compound	space group	case	functional	remark	ΔEf [eV atom⁻¹]
LuSc3In2F14	Imm2	-	PBEsol	-	-3.48
Mg2NiCu	Fm-3m	-	r2SCAN-L	-	-0.11
B3Al4As6Sb	Imm2	-	r2SCAN	-	-0.14
GaSbO4	Pnc2	-	mBEEF	-	-1.80
monoclinic Y4PSe2O	P2/m	-	MACE-MPA-0 (machine-learned potential)	-	-1.98
orthorhombic Li3ClI2	Imm2	-	MACE-MPA-0 (machine-learned potential)	-	-1.54
C3H5NS2	P-1	-	OFR2	doubtful: it includes the strain energy of another functional's geometry	-0.10
orthorhombic TiBrI2	Ama2	-	LDA	doubtful: it includes the strain energy of another functional's geometry	-1.33
trigonal CaCu2Te2	P-3m1	-	PBEsol	-	-0.61
Sn2Cd2SeTe3	Cmmm	-	r2SCAN	-	-0.37
monoclinic ZnHgAs2P2	C2	C2 order with 50% unlike pairs	PET-MAD-S 1.6 (machine-learned potential)	-	-0.03
rhombohedral Ir3Ge4	R-3m	-	r2SCAN-L	doubtful: it includes the strain energy of another functional's geometry	-0.20
orthorhombic Cd2HgS2Te	Imm2	-	LDA	doubtful: it includes the strain energy of another functional's geometry	-0.45
trigonal Pt2NiCoAl6	P3m1	-	optPBE-vdW	-	-0.76
monoclinic CuAgAl2S2Te2	C2	P1 order with 50% unlike pairs	r2SCAN	-	-0.62
tetragonal Sc4ZrAg	P4/mmm	-	PET-OMat-S (machine-learned potential)	-	-0.06
orthorhombic Cr3AlB4	Pmmm	-	r2SCAN	doubtful: it includes the strain energy of another functional's geometry	-0.35
monoclinic Sr2GaTe4	P21/m	-	PET-OMAD-S (machine-learned potential)	-	-1.05
orthorhombic ZrNbNi2Ge2	Pmn21	-	SevenNet-0 (machine-learned potential)	-	-0.66
ScPd6Sn2	P-62m	-	PBEsol	-	-0.63
tetragonal YMnSb2	P4/nmm	-	PBEsol	-	-0.55
BiPTe3	R3m	-	optB86b-vdW	doubtful: it includes the strain energy of another functional's geometry	0.01
monoclinic Bi2STe2	Cm	-	LDA	-	-0.23
Ni5Cu4Ge2Sb	P3m1	-	MACE-MPA-0 (machine-learned potential)	doubtful: the cells may differ in a second way, such as a distortion that only some of them made, so their differences needn't come from the stated change	-0.07